Calculated properties

At the DFT-PBEsol level, Cu_Ni in YbNiSb (space group F4̄3m) (1 in every 8 substituted) (remark: doubtful) shows a density of electronic states g(E) within roughly 0.4 eV on either side of the Fermi level of 4.514 states/eV per atom and a net μ_spin per cell of 2.643 μB. At the DFT (r2SCAN) level, Sc₆Te₅ (space group C2/m) shows a density of electronic states g(E) within roughly 0.4 eV on either side of the Fermi level of 0.900 states/eV per atom.